Calculated properties

At the DFT-r2SCAN level, tetragonal Cu2 Ga1 In1 Te4 (I$\bar{4}$, No. 82) (P = 8 GPa) shows a volume per atom of 25.6 A^3/atom.
According to optB88-vdW, trigonal Al2 Mn3 Sn1 (P$\bar{3}$m1, No. 164) has a theoretical E$_{gap}$ of 0.00 eV.
According to DFT-HSE06, rhombohedral Hg2 Pb2 Se3 Te1 (R3m, No. 160) has a theoretical min. direct gap of 1.107 eV.
According to optB86b-vdW, tetragonal Ba1 In1 Sr2 (I4/mmm, No. 139) (remark: doubtful: it includes the strain energy of another functional's geometry) has a ΔH$_f$ of -0.24 eV per atom.
At the DFT-PBEsol level, rhombohedral In2 Mg1 O6 Zn2 (R3m, No. 160) (biaxially strained by +1% in the (11$\bar{2}$0) plane) (remark: doubtful) shows a low-frequency dielectric constant of 13.7.
According to DFT-HSE06, tetragonal Ag1 Pd1 Y2 (P4/mmm, No. 123) (biaxially strained by +1% in the (110) plane) (remark: doubtful) has an average electron speed at the Fermi level of 6.646 10⁵ m/s.
At the DFT-r2SCAN level, orthorhombic Al1 B3 P2 Sb2 (Cmm2, No. 35) shows a ΔH$_f$ of 0.15 eV per atom.
According to rev-vdW-DF2, rhombohedral C1 Ge1 Si8 (R3m, No. 160) (remark: doubtful: it includes the strain energy of another functional's geometry) has a ΔH$_f$ of 0.20 eV per atom.
At the DFT-r2SCAN level, Sr2FeO2F2 (I4/mmm) (-1.2% uniaxial strain along [110]) shows a volume per atom of 14.6 A^3/atom.
According to DFT-PBEsol, V3W5 (P4/mmm) has a compression modulus of 277 GPa.
At the DFT-PBEsol level, rhombohedral Au1 Ca2 N1 (R$\bar{3}$m, No. 166) shows a ΔH$_f$ of -0.80 eV per atom.
According to PET-MAD-S 1.6 (machine-learned potential), AgCuTl2S4 (I-42m) (+2.4% biaxial strain in the (001) plane) (remark: without LO-TO splitting) has an ω$_{max}$(Γ) of 289 cm⁻¹.